* Sc4SbSeBr4(0001) (P3m1, no. 156): r2SCAN meta-GGA γ_surf 0.03 J m⁻²
* Ca2Mg2(CN2)N2 (Pnma): HSE06 hybrid DFT V/N 14.0 Å^3/atom
* lanthanum bismuth sulfide La3BiS6 (R-3, no. 148): r2SCAN+rVV10 V/N 29.4 Å^3/atom
* V2Mo6MnFe (R3m): r2SCAN meta-GGA magnetic moment 0.25 μ_B/atom
* vanadium rhenium silicide V5ReSi2 (P-4m2, no. 115): r2SCAN meta-GGA modulus of rigidity (G) 140 GPa, modulus of elasticity 351 GPa
* CaNdO2 (I41/amd): r2SCAN, from the optical spectrum ωp,intra 5.17 eV
* tin tantalum oxide Sn2Ta2O9 (C2/c, no. 15), temperature: 300, grain: 20: Boltzmann equation in PET-MAD, on a structure that the potential relaxed and DFT didn't average κL at 300 K (MLIP, BTE) 10.76 W/(m·K), MLIP-BTE average κ_lat at 300 K with no isotope scattering 10.85 W/(m·K), avg. phonon linewidth/frequency (300 K, BTE, ML potential) 1.10 %, wave-like tunneling fraction of κL at 300 K from the Boltzmann transport equation with a machine learning potential 4.00 %, four-phonon scattering fraction for heat-carrying phonons at 300 K (BTE, MLIP) 4.0 %, phonon MFP at 50% of cumulative κL at 300 K from the Boltzmann transport equation with an MLIP 51.4 nm
* Mg3Zr9C2N10 (P31m): r2SCAN meta-GGA intermediate-to-maximum principal plasma frequency ratio 1, solar absorption efficiency of a flat surface 62 %, daylight transmittance at a film thickness of 200 nm 1 %, quasi-static Q_LSPR (−ε1/ε2) at 555 nm 0.00, R(555 nm) 25 %, difference in reflectivity between polarization directions at a wavelength of 555 nm 5 points
* lutetium silver magnesium telluride LuAgMgTe3 (P6_3mc, no. 186): r2SCAN meta-GGA magnetic moment 0.00 μ_B/atom
* Cd4Te3S (P3m1, no. 156): G0W0 with spin-orbit coupling calculated E_gap 1.07 eV
* CoPt intermetallic (I4_1/amd, no. 141): r2SCAN meta-GGA magnetic moment 1.21 μ_B/atom [measured: CoPt (CuAu type, P4/mmm): saturation moment per atom 1 μB (0 K, ordered state)]
* ZnGa3GeP5 (C222_1, no. 20): r2SCAN meta-GGA magnetic moment 0.00 μ_B/atom